Simulation summary

r²SCAN gives Ba4Ag2Au5 [P2/m, no. 10] a states at the Fermi level of 0.29 per eV per atom.
r2SCAN+rVV10 predicts that Sr3InP [C2/m] has a states at the Fermi level of 0.33 per eV per atom.
r²SCAN predicts that La2Cu4Ge3As [P4mm, no. 99] has a states at the Fermi level of 0.15 per eV per atom.
r²SCAN gives WMnIr2 [P4/mmm, no. 123] a states at the Fermi level of 0.57 per eV per atom.
r²SCAN gives ZnGa8 [I4/mmm] a states at the Fermi level of 0.37 per eV per atom.
r²SCAN gives La2Au5Zn3 [Ibam] a states at the Fermi level of 0.49 per eV per atom.
r²SCAN gives LaIrPF [P4/nmm, no. 129] a states at the Fermi level of 0.084 per eV per atom.
r²SCAN predicts that Sc3AsP [Pmmn, no. 59] has a states at the Fermi level of 0.54 per eV per atom.
r2SCAN+rVV10 gives Ca10Bi3Sb3 [P-62m, no. 189] a states at the Fermi level of 0.096 per eV per atom.
r2SCAN+rVV10 predicts that Cr3VTe8 [P-1] has a states at the Fermi level of 0.40 per eV per atom.
r²SCAN gives Mg2RhGa8 [P4/mmm, no. 123] a states at the Fermi level of 0.35 per eV per atom.
r²SCAN gives Mg8RhIn2 [Immm, no. 71] a states at the Fermi level of 0.29 per eV per atom.